DFT results

Task: estimate the r²SCAN result for Zr3Co2Zn3 (No. 189).
Answer: distance between the nearest zirconium and cobalt atoms 2.63 angstrom and shortest Zn–Zn bond length 2.72 angstrom

Task: estimate the r²SCAN result for Na2InTiS4 (No. 10).
Answer: energy above the convex hull 31 meV/atom, E_coh per atom 3.95 eV/atom and calculated density 3.50 g/cm3